First-principles data

According to PBEsol (partly with r2SCAN force constants) + T-matrix and Boltzmann transport, the point defect Ca_Si in 4H-SiC (4H structure, k site of the Si sublattice, defect charge -2, 1e20 defects per cm³, phonon-carrier scattering excluded) (remark: the same calculation in r2SCAN missed its lab check on dopants that give free carriers; the defect's scattering is probably a little low; from a small supercell, whose images affect the defect strongly) has a mean phonon scattering rate at 2 THz due solely to defect-induced IFC changes of 0.62 ns⁻¹, a mean phonon scattering rate at 3 THz due solely to defect-induced IFC changes of 4.1 ns⁻¹, a mean phonon scattering rate at 4 THz due solely to defect-induced IFC changes of 31 ns⁻¹, a mean phonon scattering rate at 6 THz due solely to defect-induced IFC changes of 200 ns⁻¹, a mean phonon scattering rate at 8 THz due solely to defect-induced IFC changes of 110 ns⁻¹ and a mean phonon scattering rate at 12 THz due solely to defect-induced IFC changes of 69 ns⁻¹. At the PBEsol (partly with r2SCAN force constants) + T-matrix and Boltzmann transport level, the point defect La_Hf in monoclinic HfO2 (space group P2_1/c) (-1 charge state, 1 × 10²⁰ defects per cm³, excluding phonon scattering by free carriers) (remark: the same calculation in r2SCAN missed its lab check on dopants that give free carriers; the defect's scattering is probably a little low; the host's anharmonic force constants fit less well than usual) shows a mean phonon scattering rate at 1.5 THz due solely to defect-induced IFC changes of 5.1 ns⁻¹, a mean phonon scattering rate at 2 THz due solely to defect-induced IFC changes of 24 ns⁻¹, a mean phonon scattering rate at 3 THz due solely to defect-induced IFC changes of 53 ns⁻¹, a mean phonon scattering rate at 4 THz due solely to defect-induced IFC changes of 56 ns⁻¹, a mean phonon scattering rate at 6 THz due solely to defect-induced IFC changes of 68 ns⁻¹ and a mean phonon scattering rate at 8 THz due solely to defect-induced IFC changes of 91 ns⁻¹.